Computed values

NaCaMgInBr6 (R3, #146) was studied in MACE-MPA-0 (machine-learned potential), where its elastic constant C44 equals 10.88 GPa, its Poisson's ratio (Hill average) equals 0.308, its longitudinal speed of sound in a polycrystal equals 3.126 km/s, its transverse speed of sound in a polycrystal equals 1.646 km/s and its elastic Debye temperature equals 172.7 K. Within HSE06+D3(BJ), Si3GeS4 (Cm) is found to have a theoretical band gap of 0.65 eV. Within r²SCAN, Rb2PdF5 (P4/mmm, #123) (at 2.5 gigapascals) is found to have a theoretical band gap of 0.00 eV. Cu2GaBS4 (I-4) was studied in GGA-PBEsol, where its volume equals 15.9 Å³/atom. GeTeH2 (Cm, #8) was studied in optB88-vdW, where its theoretical smallest direct gap equals 2.012 eV. Sr2PtAl (R3m, #160) (uniaxial strain ∥ [11-20]: -2%) was studied in r2SCAN+SOC, where its density of states within about 0.2 eV of the Fermi level equals 0.769 states/eV per atom and its mean Fermi velocity equals 4.195 10⁵ m/s. Within GGA-PBEsol, AcAg2BSe3S (P1) is found to have a lowest optical phonon at the zone centre (negative if imaginary) of 38.66 cm⁻¹. Within HSE06+BSE, Cs2CaCl4 (I4/mmm, #139) is found to have a binding energy of the lowest direct exciton of 1.055 eV, an energy of the lowest bright exciton of 5.419 eV and a refractive index at 589 nm with excitons of 1.750.